{"compound": "wurtzite AlN", "space_group": "P63mc", "system": "O on N's site next to Ti on Al's site, charge 0, spin 1, about Cs symmetry, nucleus: Al with 4 N at 1.85 to 1.92 Å, 2.98 Å from the atom with the most spin, mean of 2 alike", "method": "HSE06", "remark": "the isotropic part lacks core polarization", "aluminum-27 A-tensor principal value closest to zero [MHz]": 5.94, "intermediate-magnitude principal component of A(²⁷Al) [MHz]": 6.55, "²⁷Al principal hyperfine constant Aii (largest in magnitude) [MHz]": 7.56}
{"compound": "corundum (Al2O3)", "system": "interstitial Ta atom, charge +1, spin 1, about S6 symmetry, nucleus: Al with 6 O at 1.83 to 1.98 Å, 3.69 Å from the atom with the most spin, mean of 6 alike", "method": "HSE06", "remark": "the isotropic part lacks core polarization", "aluminum-27 A-tensor principal value closest to zero [MHz]": 6.31, "intermediate-magnitude principal component of A(²⁷Al) [MHz]": 6.32, "²⁷Al principal hyperfine constant Aii (largest in magnitude) [MHz]": 8.14}